{"compound": "AlClI3* → AlClI2* + I* on Al/Sc-terminated Al3Sc(111)", "method": "rev-vdW-DF2", "remark": "further bonds break past the saddle", "length of the breaking Al-I bond in the transition state [Å]": 2.75, "magnitude of the imaginary vibrational wavenumber at the saddle point, slab kept rigid [1/cm]": 59, "net Bader charge of the adsorbate at the transition state [e]": -0.88, "ZPE correction to the forward barrier [eV]": -0.01}
{"compound": "reaction Al(Me-amd)I* → Al(Me-amd)* + I* on Al-terminated θ-CuAl2(001)", "system": "Me-amd: N,N'-dimethylacetamidinate", "method": "rev-vdW-DF2", "length of the breaking Al-I bond in the transition state [Å]": 3.84, "magnitude of the imaginary vibrational wavenumber at the saddle point, slab kept rigid [1/cm]": 30, "net Bader charge of the adsorbate at the transition state [e]": -1.99, "ZPE correction to the forward barrier [eV]": -0.04}
{"compound": "surface reaction Al(CH3CH(CH2)CH3)I2(ads) → Al(CH3CH(CH2)CH3)I(ads) + I(ads) on aluminum-terminated Al3Ta(110)", "method": "rev-vdW-DF2", "length of the breaking Al-I bond in the transition state [Å]": 4.45, "magnitude of the imaginary vibrational wavenumber at the saddle point, slab kept rigid [1/cm]": 13, "net Bader charge of the adsorbate at the transition state [e]": -0.96, "ZPE correction to the forward barrier [eV]": -0.01}
{"compound": "Al(CH2CHCH2)I* → Al(CH2CHCH2)* + I* on Al/Co-terminated CoAl(110)", "method": "rev-vdW-DF2", "length of the breaking Al-I bond in the transition state [Å]": 3.67, "magnitude of the imaginary vibrational wavenumber at the saddle point, slab kept rigid [1/cm]": 10, "net Bader charge of the adsorbate at the transition state [e]": -0.03, "ZPE correction to the forward barrier [eV]": 0.00}